DFT results

Experiment gives WS2 (P63/mmc) a band gap of 1.4 eV (bulk, indirect).
Q: What does rev-vdW-DF2 give for tungstenite (tungsten disulfide) [P6₃/mmc]?
A: The calculated energy gap is 0.96 eV.

Q: What does HSE06@PBE give for GeSi₂N₄ [Pm]?
A: The calculated largest energy gap near the Fermi level is 5.288 eV and the calculated E_LUMO − E_HOMO is 5.288 eV.